Pb2TiSnO6 (space group Amm2), +4.5% shear strain between [001] and [010] | GGA-PBE | strain energy 4.298 meV atom⁻¹ | stress in shear 2.315 GPa
rhombohedral KNbO$_{3}$ (space group R3m, No. 160) | GW (G₀W₀@PBE) | calculated minimum direct band gap 4.674 eV
monoclinic MgHfTa$_{2}$O$_{8}$ (space group C2, No. 5) | SevenNet-l3i5 (machine-learned potential) | heat of formation -2.97 eV per atom
orthorhombic CdTiH$_{3}$F$_{3}$ (space group Pmmm, No. 47), uniaxial [010] strain of -1.2% | SevenNet-0 (machine-learned potential) | strain energy 1.315 meV atom⁻¹ | uniaxial tensile stress (negative in compression) -1.986 GPa
orthorhombic InAg$_{3}$O$_{2}$ (space group Pmma, No. 51) | GGA-PBE | ρ 6.511 g/cm3 | average nearest-neighbour interatomic distance 2.131 Å | a-axis lattice constant 7.785 Å | lattice parameter b 6.314 Å | cell length c 4.881 Å | average distance from the Ag site to its 2 nearest neighbors 2.095 Å
tetragonal LuHf$_{2}$TaO$_{8}$ (space group I$\bar{4}$, No. 82) | MACE-MPA-0 (machine-learned potential) | lowest optical phonon frequency at Γ (imaginary shown as negative) 83.63 cm⁻¹
rhombohedral BaSc$_{2}$B$_{2}$O$_{7}$ (space group R32, No. 155) | HSE | calculated E$_{g}$ 5.74 eV
orthorhombic Sn$_{3}$SSe$_{2}$ (space group Immm, No. 71) | GGA-PBEsol | average volume per atom 25.5 Å³ per atom
rhombohedral InF$_{3}$ (space group R$\bar{3}$c, No. 167) | r²SCAN | a-axis lattice constant 5.246 Å | cell length c 14.71 Å | ρ 4.884 g/cm3 | average nearest-neighbour interatomic distance 2.083 Å [measured: a = 5.419, c = 14.43 Å (VF3 type), density = 4.39 g/cm³ (hexagonal, 298 K)]
orthorhombic BiPb$_{2}$NbO$_{6}$ (space group Amm2, No. 38) | vdW-DF (remark: doubtful) | m$_{e}$* 0.58 m₀
In5GaTe4Se2, sheet, +2% biaxial strain in its plane | GGA-PBE | electron affinity (EA) 4.14 eV
orthorhombic Au$_{2}$PbPSb (space group Amm2, No. 38) | PET-OMAD-S (machine-learned potential) | average volume per atom 25.1 Å³ per atom
trigonal SnPt$_{3}$SSe$_{7}$ (space group P3m1, No. 156), biaxially strained by +1.6% in the (0001) plane | PBE+D3(BJ) | lattice strain perpendicular to the (0001) planes -2.556 %
monoclinic Pb$_{3}$ZrTi$_{2}$O$_{9}$ (space group Pm, No. 6) | r²SCAN (remark: doubtful) | m$_{e}$* 1.27 m₀
GeSn2N4 (space group P21/m), +1% uniaxial strain along [001] | MACE-MPA-0 (machine-learned potential) | average volume per atom 15.6 Å³ per atom
AlN (space group P63/mmc), started as NiAs type | GGA-PBE | static relative permittivity 19.4 [measured: AlN (P63mc): static permittivity = 8.9 (at 1 GHz)]